Within r2SCAN+rVV10, the band of the Si-Si stretch of Si bonded to three C and Si (mixed with the motion of the slab's own bonds; one mode per cell) at the reacting site after the step Si-H* + SiMe3(NMe2) → Si-SiMe3* + HNMe2 on Si(111) with each topmost Si atom capped by a single H (1.2 nm² cell) (remark: not checked against measurements; this method's intensities are noisy on Si and Ge, and weak ones by twofold or more; the product may have lower forms; less sure, as it couples to atoms that were held) is found to have an integrated IR absorption intensity per cell, polarised along the surface normal of 0.4 km/mol. adsorbed Si atom on W(110) was studied in rev-vdW-DF2, where its q_Bader(ads) equals -0.27 e, its adsorbate-induced work function change, one adsorbate per 1.14 nm² equals 0.01 eV and its largest harmonic frequency of the adsorbed species equals 329 cm^-1. Within transition-state theory on ωB97M-V//r2SCAN+rVV10, the reaction Ru(dmbd)(CO)3 → Ru(dmbd)(CO)2* + CO (Ru(dmbd)(CO)3 = tricarbonyl(2,3-dimethylbutadiene)ruthenium) at a full inhibitor layer of acetic acid (bound by AcOH + OH* → C2H3O2* + H2O; 3.4 per nm²), less one molecule per cell, on amorphous SiO2 with 4.1 OH per nm² (1.45 nm² cell, gas at 10 Pa) (remark: not checked against measurements; one patch of a glass that a learned potential made; the slab has a lower form; with estimated vibrations) is found to have a log10 of the first-order rate constant for reaction of the adsorbed species, in s⁻¹, at 250 °C of -2.1. the gas-phase reaction Ru(EtCp)Et(CO)2 → Ru(EtCp)H(CO)2 + C2H4 was studied in PBE0-D3(BJ) (remark: not checked against measurements), where its ΔH‡ (298 K), one step equals 196.5 kJ mol⁻¹ and its one-step activation entropy at 298 K and 1 bar equals 2 J/(mol K). Within ωB97X-D3(BJ), gaseous Co(CO)(NO)(NCMe) (name: (acetonitrile)(carbonyl)(nitrosyl)cobalt) is found to have a zero-point energy of 1.688 eV. Within ωB97X-D3(BJ), gaseous SiBr2I2⁻ (doublet, anion of: dibromodiiodosilane) is found to have a zero-point energy of 0.099 eV, a lowest harmonic frequency of 43 cm^-1 and a highest harmonic frequency of 406 cm^-1. O on As's site in zinc-blende AlAs [F-43m] (in the growth that favours it most, with chemical potentials relative to the elements of -5.51 eV for O and -1.25 eV for As) was studied in r2SCAN with HSE06 band edges (remark: not checked against measurements), where its formation energy (charge +1, Fermi level at VBM) equals 1.80 eV and its formation energy (charge -1, Fermi level at VBM) equals 4.65 eV. An O atom (bonded to 1 Ga and 3 Zn; 3.12 Å from the defect) at an O vacancy holding one H (charge +1; as H on metal; the missing O was bonded to 1 Ga and 3 Zn; nearest metals Ga at 1.7 Å, Zn at 1.9 Å, Zn at 2.5 Å, Zn at 2.6 Å and Zn at 3.2 Å) in amorphous In-Ga-Zn oxide (In:Ga:Zn = 1:1:4) was studied in LAK on r2SCAN geometries (remark: such values missed their lab check; a learned potential made the glass; includes a lasting rearrangement of the glass), where its oxygen-17 quadrupolar coupling C_Q equals 3.04 MHz. Within HSE06, hcp Sr [P63/mmc] (r2SCAN structure) is found to have a ⟨vF⟩ of 5.79 ×10⁵ m/s. A Ga atom (bonded to 4 O; 3.09 Å from the defect) at an O vacancy (charge +2; the missing O was bonded to 1 In, 1 Ga and 2 Zn; nearest metals Zn at 2.6 Å, Zn at 2.9 Å, Ga at 3.1 Å, In at 3.1 Å and In at 3.4 Å) in amorphous In-Ga-Zn oxide (In:Ga:Zn = 3:1:2) was studied in HSE06 on r2SCAN geometries (remark: such values missed their lab check; a learned potential made the glass; includes a lasting rearrangement of the glass; the sign means little, as η is near 1), where its ⁷¹Ga NMR quadrupolar coupling parameter C_Q equals 11.7 MHz. t-ZrO2:Sr (P42/nmc) with 3.12% Sr on the cation sublattice and 1.56% charge-compensating V_O on the O sublattice (clamped to the polar phase's (111) plane at -3% biaxial strain, in its own lowest orientation, one quasi-random Zr31SrO63 cell) was studied in r2SCAN (remark: not checked against measurements; the tetragonal cell is distorted, and is tetragonal only on average), where its shortest lattice parameter of the pseudocubic cell equals 5.144 Å, its middle pseudocubic lattice parameter equals 5.147 Å and its max(apc, bpc, cpc) equals 5.302 Å. Within rev-vdW-DF2//r2SCAN+rVV10, tBuNH2 adsorbed on amorphous Al2O3 with 7.2 OH per nm² (coverage 0.90 per nm², intact) (remark: not checked against measurements; one small patch, and a learned potential made the glass; the surface is metastable, as it has a lower form) is found to have an E_ads (negative for stable adsorption) of -1.34 eV. CH3C(CH)CH3 adsorbed on CoAl(110) exposing both Al and Co atoms was studied in rev-vdW-DF2, where its minimum bond length from adsorbed-species carbon to surface cobalt equals 1.95 Å, its minimum bond length from adsorbed-species carbon to surface aluminum equals 2.16 Å, its minimum bond length from adsorbed-species hydrogen to surface aluminum equals 2.00 Å and its longest C–C bond in the adsorbed species equals 1.52 Å. the reaction 3 Rh(Me-amd)(CO)2(g) + 4 SiH4(g) → Rh3Si4(s) + 9/4 HMe-amd(g) + 3/4 CH3NCCH2(g) + 3/4 HCN(g) + 6 CO(g) + 8 H2(g) (HMe-amd: N,N'-dimethylacetamidine, Me-amd: N,N'-dimethylacetamidinate) was studied in r2SCAN+rVV10//rev-vdW-DF2 (remark: this method missed its lab check, putting depositions too far uphill), where its reaction energy (electronic) equals -0.06 eV, its reaction free energy at 200 °C with each gas at 1 bar equals -7.13 eV, its reaction free energy at 300 °C with each gas at 1 bar equals -8.45 eV and its reaction free energy at 400 °C with each gas at 1 bar equals -9.79 eV. Within CCSD(T)//ωB97X-D3(BJ), the gas-phase dissociation AlMe2(vinyl) → AlMe2 + C2H3 (remark: not checked against measurements) is found to have a BDE at 0 K of 3.95 eV. dissociative ionization of gaseous NiHF into NiF + H⁺ + 2 e⁻ by electron impact was studied in PBE0-D3(BJ)//ωB97X-D3(BJ) (remark: not checked against measurements), where its thermochemical reaction threshold ΔE(0 K) equals 16.45 eV. Within scalar-relativistic LDA, the isolated neutral He–Li diatomic system (lowest electronic state found, classical scattering by the repulsive part of the potential, by centre-of-mass energy) (remark: not checked against measurements) is found to have a transport cross section at 100 eV of 0.456 Å², a transport cross section at 300 eV of 0.137 Å² and a transport cross section at 1000 eV of 0.0290 Å². A Hf atom (bonded to 7 O at 1.96 to 2.67 Å; 6.9 Å into the amorphous HfO2 from the interface) in a stack of HfO2 on Si(001) was studied in PBEsol ΔSCF on HSE06 geometries (remark: atoms' shifts narrowly missed their lab check; one small model of the interface; the frozen core made Hf's shifts 21% too large in test molecules), where its core-level shift (CLS) of Hf 4f from its mean binding energy at interior sites of the amorphous HfO2 equals -0.30 eV, its initial-state Hf 4f core-level shift with respect to the average line position inside the a-HfO2 equals -0.30 eV and its final-state contribution to the Hf 4f core-level shift relative to the mean line inside the amorphous HfO2 equals 0.00 eV. The reaction Al(CH3)3(g) → Al(CH3)2* + CH3* (dissociative adsorption; Al(CH3)2 goes to the As atom and CH3 to the In atom) at two bonded surface atoms (bare In and bare As) on unpassivated clean InAs(110) surface (1.57 nm² cell) was studied in transition-state theory on RPBE//r2SCAN+rVV10 (remark: r2SCAN+rVV10 missed its lab check on barriers), where its log10 of the number of barrier crossings per second per free site from the gas at 1 Torr, 400 °C equals -2.8, its log10 of the number of barrier crossings per second per free site from the gas at 1 Torr, 550 °C equals -2.2 and its log10 of the number of barrier crossings per second per free site from the gas at 1 Torr, 700 °C equals -1.8. An O atom (neighbours Ga at 1.82 Å (which has 4 O), Zn at 1.93 Å (4 O), In at 2.29 Å (6 O)) in a-InGaZnO (In:Ga:Zn = 1:1:2) (defect-free, quenched sample 4, 1 eV broadening, energy scale calibrated to ZnO's measured peak) was studied in r2SCAN with a full core hole (remark: not checked against measurements; a learned potential made the glass), where its oxygen K-edge photoabsorption cross section at peak 1 of 2 equals 1.06 Mb and its σ_peak (O K-edge, 2nd of 2 peaks) equals 0.40 Mb. monoclinic (P21/c) Hf0.5Zr0.5O2 with La on 6.25% of the cation sites, Ce on 3.12% of the cation sites and compensating vacancies on 1.56% of the O sites (stress-free, one quasi-random Zr15Hf14La2CeO63 cell) was studied in r2SCAN+rVV10, where its ECN(La) equals 6.7, its average bond distance of La to its bonded neighbors equals 2.383 Å, its ECN(Hf) equals 6.6, its average bond distance of Hf to its bonded neighbors equals 2.129 Å, its ECN(Zr) equals 6.6 and its average bond distance of Zr to its bonded neighbors equals 2.142 Å. The As_O defect in monoclinic HfO2 [P21/c] (charge +2, spin 1/2, on the O site with 3 Hf at a mean 2.08 Å, about C1 symmetry, nucleus: O with 4 Hf at 2.13 to 2.28 Å, 2.79 Å from the atom with the most spin) was studied in HSE06 (remark: this charge is never the stable one), where its ¹⁷O Fermi contact term equals -19.7 MHz, its b(¹⁷O) in A∥ = a + 2b equals -6.24 MHz, its ¹⁷O nuclear quadrupole coupling e²Qq/h equals 0.67 MHz, its asymmetry parameter η equals 0.66, its spin density integrated over the atom's Voronoi cell equals 0.046 electrons and its s-projected spin magnetization within the atom's PAW sphere equals 0.002 electrons. One impact of a neutral 6.8 eV Xe atom on Pt(111) without adsorbates (incident at 45° from the normal, on a line that passes 1.69 Å from Pt at the top and 0.41 Å from Pt at the top, slab at 0 K, depths below the host's highest atom, negative above it) was studied in r2SCAN molecular dynamics (remark: one trajectory, not a mean), where its nearest-neighbor distance of the projectile at t = 1.3 fs equals 4.46 Å, its nearest-neighbor distance of the projectile at t = 24 fs equals 4.04 Å, its nearest-neighbor distance of the projectile at t = 44.4 fs equals 3.46 Å, its nearest-neighbor distance of the projectile at t = 64.8 fs equals 2.91 Å, its nearest-neighbor distance of the projectile at t = 85.6 fs equals 2.42 Å and its nearest-neighbor distance of the projectile at t = 104 fs equals 2.21 Å. Within r2SCAN on r2SCAN+rVV10 geometries, an F atom (in ClF, which has no bond to the surface; bonded to Cl; accepting an H bond from N) of reacted ClF3 (split into ClF2 (with no bond to the surface) and F (on N)) on β-Si3N4(0001) termination carrying 6.0 NH2 + 6.0 NH per nm² (coverage 0.67 per nm²) (remark: other products may be lower; less sure, as electrons probably drifted into a level that the hole pulls down) is found to have a final-state Bader charge of F, including the core-hole charge of 0.07 e and a core-hole-induced increase in the adsorbate's Bader electron count (overestimates CT) of 0.16.